LDA predicts that monoclinic Bi3SbTe4S2 (Pm) has a mixing energy relative to Bi2Te2S and Sb2Te2S in the R-3m structure of 1.918 meV atom⁻¹.